Relaxed structures from a DFT study of interstitial Li at the As core of the 90° Shockley partial in GaAs (F-43m)

They can include metastable forms and reference structures, such as a clean host or a free molecule. Learned potentials proposed many of the starting structures, and made any amorphous part.

The defect in the dipole's cell (As288Ga288Li, charge +1), relaxed in r2SCAN:
577
Lattice="19.6274 -19.6999 0.0151 21.968 19.6999 -0.0305 0 0 16.0337" pbc="T T T"
Ga 22.725 -15.999 0.01
As 15.687 -13.53 0.01
As 22.626 -13.542 0.007
Ga 18.011 -12.708 0.011
As 10.987 -10.234 0.021
As 17.974 -10.249 0.008
Ga 20.295 -9.436 0.006
As 20.326 -6.977 0.006
As 27.201 -6.994 -0.001
Ga 22.642 -6.159 0.002
Ga 29.504 -6.208 0.018
Ga 8.598 -6.11 0.017
Ga 15.71 -6.137 0
As 8.504 -3.657 0.017
As 22.76 -3.697 0
As 29.562 -3.748 0.012
Ga 3.809 -2.864 0.014
Ga 18.192 -2.869 0
Ga 25.079 -2.879 -0.007
As 18.532 -0.425 0
Ga 1.105 0.415 0.021
As 35.453 2.826 0.003
As 21.135 2.869 -0.005
Ga 16.638 3.75 -0.001
Ga 23.46 3.705 -0.006
Ga 37.766 3.713 -0.012
Li 28.244 5.327 -0.011
As 30.642 6.121 0.032
As 16.707 6.184 0.005
As 23.56 6.161 -0.004
Ga 18.996 6.992 -0.003
Ga 25.863 7.007 0.002
Ga 33.008 6.989 -0.001
As 12.132 9.407 -0.014
As 19.018 9.438 0.002
As 25.943 9.454 -0.002
Ga 14.426 10.201 0.025
Ga 21.31 10.269 -0.007
Ga 28.271 10.273 0.011
As 21.277 12.722 -0.01
As 28.246 12.732 -0.006
Ga 16.685 13.462 -0.01
Ga 23.578 13.547 -0.013
As 23.471 16 -0.022
Ga 18.848 16.798 -0.021
As 3.446 -0.416 0.077
Ga 7.908 0.396 0.058
Ga 30.639 3.589 0.09
As 14.402 12.641 0.068
Ga 31.872 -3.022 0.214
Ga 13.888 0.616 0.268
As 32.432 -0.631 0.723
Ga 11.643 0.607 1.302
As 34.724 -0.617 1.743
Ga 12.184 -6.044 1.944
As 12.243 -3.565 1.851
Ga 24.318 0.415 1.938
As 10.97 2.928 1.894
Ga 8.704 7.006 1.944
As 16.985 -16.816 2.012
Ga 19.292 -15.985 2.015
As 19.175 -13.533 2.012
As 26.047 -13.51 1.988
Ga 14.489 -12.736 2.017
Ga 21.481 -12.717 2.009
As 14.473 -10.257 2.01
As 21.443 -10.262 2.007
As 28.306 -10.262 1.988
Ga 30.614 -9.514 2
Ga 9.828 -9.376 2.036
Ga 16.811 -9.43 2.015
Ga 23.744 -9.438 2.006
As 30.605 -7.085 2.007
As 16.844 -6.963 2.019
As 23.77 -6.985 2.005
As 9.832 -6.889 2.017
Ga 19.181 -6.154 2.012
Ga 26.074 -6.182 2.001
As 5.024 -3.668 2.026
As 19.306 -3.693 2.016
As 26.165 -3.722 1.999
Ga 35.105 -3.038 2.008
Ga 21.642 -2.864 2.002
Ga 28.468 -2.944 2.014
Ga 14.687 -2.808 1.978
As 28.794 -0.481 1.955
As 21.967 -0.413 1.984
Ga 17.5 0.41 2.031
Ga 39.273 0.431 1.971
As 4.239 2.869 1.999
As 17.714 2.868 2.003
As 24.62 2.867 1.989
Ga 26.984 3.638 2.035
Ga 34.176 3.576 2.009
Ga 6.494 3.75 1.96
Ga 20.013 3.698 2.004
Ga 13.211 3.817 1.968
As 34.113 6.077 2.003
As 13.268 6.236 2.001
As 20.12 6.153 2.003
As 27.063 6.154 2.038
Ga 15.57 6.983 2.009
Ga 22.42 6.995 2.004
As 15.578 9.418 2.025
As 22.464 9.449 2.001
As 29.466 9.451 2.017
Ga 17.865 10.241 2.007
Ga 24.773 10.281 2.003
As 17.828 12.688 2.007
As 24.758 12.737 1.996
Ga 20.111 13.525 1.996
Ga 27.077 13.574 2.002
As 20.003 15.977 1.984
Ga 22.282 16.817 1.98
As 21.957 19.273 1.985
Ga 32.889 -6.307 2.114
Ga 7.346 -2.79 2.064
As 15.211 -0.399 2.059
Ga 4.648 0.422 2.065
Ga 29.459 6.979 2.08
As 32.854 -3.875 2.238
As 7.031 -0.339 2.202
As 31.726 2.765 2.153
Ga 31.041 0.388 2.456
As 11.756 -0.361 3.632
Ga 11.195 -2.748 3.913
As 38.075 -0.429 3.914
Ga 27.64 0.395 3.907
Ga 35.695 0.414 3.88
Ga 9.858 3.798 3.923
As 9.846 6.229 3.941
As 20.441 -16.825 4.018
Ga 22.734 -15.997 4.021
As 15.683 -13.541 4.017
As 22.621 -13.547 4.014
Ga 18.008 -12.717 4.015
Ga 24.913 -12.726 4.007
As 10.988 -10.255 4.029
As 17.976 -10.259 4.013
As 24.867 -10.279 4.007
Ga 27.161 -9.484 3.997
Ga 13.314 -9.38 4.007
Ga 20.296 -9.442 4.011
As 20.33 -6.985 4.01
As 27.158 -7.049 4.005
As 13.327 -6.894 3.983
Ga 29.466 -6.34 4.011
Ga 22.642 -6.159 4.007
Ga 15.686 -6.107 4.021
Ga 8.676 -5.994 4.029
As 29.46 -3.923 4.002
As 36.235 -3.768 4.032
As 22.759 -3.702 4.003
As 15.78 -3.642 4.03
As 8.701 -3.49 4.031
Ga 3.783 -2.876 4.019
Ga 25.072 -2.884 3.999
Ga 18.162 -2.85 4.018
As 3.442 -0.423 4.017
As 25.344 -0.428 3.976
Ga 1.126 0.421 3.995
Ga 14.054 0.395 4.046
Ga 20.868 0.417 4.024
As 28.154 2.82 4.039
As 14.284 2.868 3.955
As 21.148 2.87 4.004
As 35.422 2.859 4
As 7.574 2.995 3.989
Ga 16.577 3.682 4.001
Ga 23.476 3.699 4.004
Ga 37.762 3.701 3.979
As 16.677 6.137 4.011
As 23.579 6.162 4.002
Ga 12.135 7.013 4.002
Ga 18.973 6.962 4.006
Ga 32.953 6.956 4.014
As 12.127 9.441 4.009
As 19.006 9.414 4.007
As 25.967 9.473 4.002
Ga 14.435 10.191 4.037
Ga 21.299 10.255 4.006
Ga 28.302 10.313 4.018
As 21.268 12.708 4
As 28.306 12.792 4
Ga 16.685 13.48 4.019
Ga 23.567 13.536 3.997
As 23.454 15.988 3.987
Ga 18.849 16.818 3.98
As 18.522 -0.407 4.075
Ga 30.576 3.61 4.139
As 30.608 6.098 4.086
Ga 25.886 7.016 4.059
As 14.42 12.621 4.078
Ga 31.67 -3.05 4.242
Ga 8.07 0.606 4.288
As 31.155 -0.643 4.772
Ga 10.309 0.597 5.327
As 28.851 -0.626 5.764
As 34.777 -0.48 5.927
Ga 39.251 0.42 5.929
As 10.94 2.92 5.905
As 16.962 -16.824 6.017
Ga 19.276 -15.997 6.02
As 19.165 -13.541 6.022
As 26.045 -13.507 6.025
Ga 14.517 -12.697 6.02
Ga 21.474 -12.725 6.02
As 21.434 -10.269 6.018
As 28.309 -10.264 6.001
As 14.49 -10.231 6.007
Ga 30.609 -9.488 6.029
Ga 9.822 -9.383 6.032
Ga 16.823 -9.421 6.015
Ga 23.736 -9.448 6.01
As 30.602 -7.057 6.038
As 16.858 -6.963 6.01
As 23.756 -6.997 6.013
As 9.83 -6.896 6.029
Ga 19.191 -6.153 6.013
Ga 26.06 -6.21 6.011
Ga 12.179 -6.047 6.008
As 26.127 -3.761 6.011
As 4.999 -3.697 6.015
As 19.317 -3.698 6.008
As 12.23 -3.563 6.005
Ga 28.424 -3.032 5.987
Ga 21.651 -2.868 6.009
Ga 35.077 -2.946 6.018
Ga 7.306 -2.809 6.014
As 21.986 -0.42 6.018
Ga 24.301 0.433 6
As 4.235 2.875 6.013
As 17.692 2.864 6.011
As 24.616 2.88 6.011
Ga 13.23 3.71 5.969
Ga 20.006 3.687 6.006
Ga 26.967 3.695 6.009
Ga 34.239 3.694 6.039
Ga 6.5 3.752 6.018
As 20.115 6.146 6.009
As 13.255 6.159 5.99
As 27.082 6.157 6.021
As 34.161 6.156 6.014
Ga 8.71 6.997 5.962
Ga 15.55 6.956 6.017
Ga 22.421 6.981 6.009
As 15.571 9.399 6.038
As 22.463 9.437 6.006
As 29.46 9.456 6.025
Ga 17.863 10.221 6.011
Ga 24.774 10.266 6.01
As 17.836 12.666 6.01
As 24.749 12.721 5.999
Ga 20.112 13.531 6.002
Ga 27.064 13.552 5.998
As 20.003 15.988 5.989
Ga 22.285 16.827 5.99
As 21.974 19.286 5.965
Ga 32.897 -6.295 6.092
Ga 14.643 -2.78 6.056
As 6.749 -0.402 6.094
Ga 4.47 0.413 6.055
Ga 17.323 0.418 6.071
Ga 29.423 6.984 6.055
As 32.866 -3.859 6.173
As 14.931 -0.331 6.197
As 31.91 2.826 6.155
Ga 32.552 0.441 6.46
As 10.199 -0.388 7.636
Ga 10.816 -2.773 7.912
As 25.505 -0.425 7.938
Ga 27.894 0.414 7.897
Ga 35.93 0.391 7.883
Ga 9.873 3.767 7.925
As 20.433 -16.826 8.027
Ga 22.725 -15.998 8.027
As 15.685 -13.53 8.027
As 22.626 -13.541 8.024
Ga 18.008 -12.708 8.028
Ga 24.908 -12.683 8.016
As 10.985 -10.247 8.038
As 17.974 -10.249 8.025
As 24.88 -10.239 8.016
Ga 13.321 -9.41 8.014
Ga 20.294 -9.435 8.022
Ga 27.183 -9.443 8.005
As 20.326 -6.977 8.023
As 27.201 -6.994 8.016
As 13.358 -6.939 7.99
Ga 22.643 -6.156 8.019
Ga 29.504 -6.207 8.035
Ga 8.596 -6.11 8.034
Ga 15.708 -6.138 8.017
As 36.226 -3.795 8.005
As 8.504 -3.657 8.033
As 15.833 -3.683 8.011
As 22.764 -3.695 8.017
As 29.561 -3.747 8.029
Ga 3.808 -2.863 8.03
Ga 18.192 -2.869 8.017
Ga 25.082 -2.869 8.01
As 18.533 -0.425 8.017
As 38.225 -0.436 7.965
Ga 1.105 0.416 8.038
Ga 20.85 0.42 8
As 35.447 2.828 8.02
As 7.63 2.876 7.998
As 21.137 2.869 8.012
As 28.185 2.855 7.984
As 14.358 2.998 8.006
Ga 16.638 3.75 8.016
Ga 23.463 3.708 8.01
Ga 37.761 3.713 8.004
As 30.605 6.108 8.047
As 9.841 6.201 7.961
As 16.706 6.184 8.022
As 23.577 6.163 8.013
Ga 12.137 6.975 7.992
Ga 18.996 6.992 8.014
Ga 25.901 6.983 8.018
Ga 32.944 6.967 8.016
As 12.132 9.407 8.003
As 19.019 9.438 8.019
As 25.946 9.441 8.015
Ga 14.426 10.202 8.042
Ga 21.312 10.269 8.01
Ga 28.27 10.27 8.026
As 21.277 12.722 8.007
As 28.246 12.73 8.01
Ga 16.684 13.463 8.007
Ga 23.578 13.548 8.004
As 23.471 16.001 7.995
Ga 18.847 16.799 7.996
As 3.446 -0.415 8.094
Ga 7.908 0.397 8.074
Ga 30.586 3.622 8.103
As 14.402 12.642 8.085
Ga 31.87 -3.02 8.232
Ga 13.887 0.616 8.285
As 32.429 -0.628 8.74
Ga 11.643 0.607 9.319
As 34.722 -0.616 9.758
As 12.243 -3.566 9.868
Ga 24.321 0.421 9.945
As 10.97 2.928 9.911
As 16.984 -16.816 10.027
Ga 19.291 -15.985 10.032
As 19.174 -13.533 10.028
As 26.047 -13.51 10.005
Ga 14.481 -12.739 10.031
Ga 21.481 -12.716 10.026
As 14.472 -10.258 10.025
As 21.443 -10.262 10.023
As 28.306 -10.262 10.005
Ga 30.614 -9.514 10.017
Ga 9.822 -9.379 10.043
Ga 16.808 -9.431 10.031
Ga 23.744 -9.437 10.023
As 30.605 -7.085 10.024
As 16.844 -6.964 10.035
As 23.77 -6.984 10.022
As 9.831 -6.891 10.032
Ga 19.181 -6.153 10.028
Ga 26.074 -6.181 10.017
Ga 12.183 -6.045 9.959
As 5.024 -3.667 10.043
As 19.307 -3.693 10.033
As 26.166 -3.722 10.014
Ga 35.105 -3.036 10.024
Ga 21.642 -2.862 10.017
Ga 28.468 -2.938 10.029
Ga 14.687 -2.808 9.995
As 28.792 -0.478 9.963
As 21.969 -0.412 10
Ga 17.499 0.41 10.047
Ga 39.272 0.432 9.988
As 4.239 2.87 10.015
As 17.713 2.867 10.02
As 24.632 2.87 10.001
Ga 34.161 3.578 10.024
Ga 6.494 3.75 9.976
Ga 20.013 3.698 10.018
Ga 26.999 3.667 10.008
Ga 13.211 3.817 9.985
As 27.092 6.137 10.008
As 34.108 6.078 10.008
As 13.268 6.236 10.018
As 20.121 6.154 10.018
Ga 8.704 7.006 9.961
Ga 15.57 6.983 10.026
Ga 22.422 6.992 10.012
Ga 29.437 6.957 10.048
As 15.578 9.418 10.042
As 22.466 9.448 10.016
As 29.465 9.439 10.028
Ga 17.865 10.241 10.023
Ga 24.777 10.28 10.012
As 17.829 12.688 10.023
As 24.758 12.737 10.011
Ga 20.111 13.525 10.012
Ga 27.077 13.576 10.016
As 20.002 15.978 10
Ga 22.282 16.817 9.997
As 21.956 19.273 10.002
Ga 32.888 -6.307 10.131
Ga 7.345 -2.79 10.08
As 15.211 -0.399 10.076
Ga 4.648 0.422 10.082
As 7.031 -0.339 10.219
As 31.711 2.771 10.153
As 32.854 -3.874 10.255
Ga 31.035 0.395 10.468
As 11.756 -0.361 11.649
Ga 11.195 -2.748 11.929
As 38.075 -0.429 11.93
Ga 27.638 0.398 11.911
Ga 35.694 0.414 11.894
Ga 9.858 3.798 11.94
As 20.441 -16.825 12.034
Ga 22.734 -15.997 12.038
As 15.683 -13.541 12.029
As 22.621 -13.547 12.031
Ga 18.008 -12.717 12.031
Ga 24.913 -12.726 12.024
As 10.988 -10.254 12.04
As 17.976 -10.259 12.029
As 24.867 -10.279 12.024
Ga 27.161 -9.484 12.014
Ga 13.314 -9.38 12.02
Ga 20.296 -9.442 12.027
As 20.329 -6.985 12.026
As 27.158 -7.049 12.021
As 13.327 -6.894 11.999
Ga 29.467 -6.341 12.027
Ga 22.642 -6.159 12.023
Ga 15.686 -6.107 12.037
Ga 8.676 -5.994 12.042
As 29.461 -3.923 12.016
As 36.235 -3.769 12.047
As 22.759 -3.702 12.018
As 15.78 -3.642 12.046
As 8.701 -3.49 12.047
Ga 3.783 -2.876 12.035
Ga 25.072 -2.884 12.013
Ga 18.162 -2.85 12.033
As 3.442 -0.423 12.034
As 25.343 -0.427 11.985
Ga 1.126 0.421 12.011
Ga 20.868 0.417 12.036
As 28.154 2.823 12.03
As 14.284 2.868 11.972
As 21.148 2.87 12.018
As 35.421 2.858 12.01
As 7.574 2.995 12.005
Ga 16.577 3.682 12.017
Ga 23.475 3.699 12.003
Ga 37.761 3.701 11.994
As 16.677 6.137 12.028
As 9.846 6.229 11.958
As 23.579 6.163 12.014
Ga 12.135 7.013 12.019
Ga 18.973 6.962 12.02
Ga 25.887 7.014 11.961
Ga 32.954 6.957 12.018
As 12.127 9.441 12.026
As 19.006 9.414 12.022
As 25.967 9.472 12.016
Ga 21.299 10.255 12.019
Ga 28.301 10.315 12.017
As 21.268 12.708 12.016
As 28.306 12.793 12.014
Ga 16.685 13.48 12.035
Ga 23.567 13.536 12.012
As 23.454 15.988 12.003
Ga 18.849 16.818 11.996
As 18.522 -0.407 12.091
Ga 14.054 0.395 12.063
Ga 30.575 3.612 12.145
As 30.608 6.098 12.072
Ga 14.435 10.191 12.054
As 14.42 12.621 12.095
Ga 31.67 -3.05 12.258
Ga 8.07 0.606 12.305
As 31.156 -0.642 12.787
Ga 10.309 0.597 13.343
As 28.846 -0.632 13.766
As 34.78 -0.482 13.943
Ga 39.251 0.419 13.944
As 10.94 2.92 13.922
As 16.963 -16.825 14.032
Ga 19.277 -15.997 14.037
As 19.165 -13.542 14.038
As 26.045 -13.508 14.042
Ga 14.525 -12.695 14.034
Ga 21.474 -12.725 14.037
As 21.434 -10.27 14.035
As 28.308 -10.264 14.018
As 14.491 -10.23 14.021
Ga 30.609 -9.489 14.046
Ga 9.829 -9.378 14.04
Ga 16.825 -9.421 14.031
Ga 23.735 -9.449 14.026
As 16.858 -6.963 14.026
As 23.755 -6.998 14.029
As 9.831 -6.893 14.044
Ga 19.191 -6.154 14.029
Ga 26.059 -6.211 14.027
Ga 12.181 -6.046 14.023
As 26.125 -3.763 14.026
As 4.999 -3.697 14.031
As 19.317 -3.698 14.025
As 12.231 -3.561 14.022
Ga 28.424 -3.041 14.002
Ga 21.651 -2.87 14.025
Ga 35.079 -2.948 14.035
Ga 7.306 -2.81 14.03
As 21.982 -0.421 14.033
Ga 24.297 0.427 14.007
As 4.235 2.875 14.03
As 17.693 2.864 14.028
As 24.602 2.876 14.023
Ga 13.23 3.71 13.986
Ga 20.007 3.687 14.019
Ga 26.951 3.665 13.986
Ga 6.5 3.752 14.035
As 20.114 6.146 14.024
As 13.255 6.159 14.007
As 27.053 6.175 13.993
As 34.167 6.154 14.018
Ga 8.709 6.997 13.979
Ga 15.55 6.956 14.033
Ga 22.418 6.984 14.017
Ga 29.446 7.014 14.02
As 22.461 9.438 14.022
As 29.46 9.474 14.036
Ga 17.862 10.221 14.027
Ga 24.77 10.266 14.018
As 17.836 12.666 14.026
As 24.748 12.721 14.015
Ga 20.112 13.53 14.018
Ga 27.064 13.551 14.013
As 20.003 15.988 14.005
Ga 22.286 16.826 14.006
As 21.974 19.285 13.981
As 30.602 -7.057 14.055
Ga 32.897 -6.296 14.109
Ga 14.643 -2.78 14.072
As 6.75 -0.402 14.111
Ga 4.469 0.412 14.071
Ga 17.323 0.418 14.087
Ga 34.251 3.69 14.053
As 15.571 9.399 14.054
As 32.867 -3.86 14.189
As 14.931 -0.331 14.214
As 31.921 2.819 14.156
Ga 32.555 0.433 14.477
As 10.199 -0.388 15.653
Ga 10.816 -2.773 15.929
Ga 27.886 0.345 15.908
Ga 35.933 0.387 15.9
Ga 9.873 3.767 15.941
As 20.433 -16.827 16.044
Ga 24.908 -12.683 16.033
As 24.88 -10.239 16.033
Ga 13.33 -9.406 16.031
Ga 27.183 -9.443 16.022
As 13.359 -6.937 16.007
As 36.227 -3.796 16.022
As 15.833 -3.682 16.028
As 25.489 -0.43 15.954
As 38.227 -0.437 15.982
Ga 20.85 0.418 16.017
As 28.189 2.806 16.005
As 7.63 2.876 16.015
As 14.358 2.998 16.023
As 9.84 6.201 15.978
Ga 12.137 6.976 16.009
